Mn2Pd (I4/mmm) | DFT (PBE) | V/N 14.2 Å3/atom